Task: estimate the r²SCAN+rVV10 result for a surface O atom (bonded to 2 Hf, and to Si of the adsorbate; 0.1 Å below the adsorbate-free surface's top heavy atom) beside reacted trisilylamine (split into H6NSi2 (on Hf) and SiH3 (on O)) on fluorinated monoclinic HfO2(001), with 7.6 bridging F per nm² (coverage 0.95 per nm²) (remark: one of several forms of this termination; the surface is metastable, as it has a lower form; other products may be lower).
Answer: shortest O–Hf bond length 2.12 Å, d$_{max}$(O–Hf) 2.16 Å and length of the O-Si bond to the adsorbed species 1.66 Å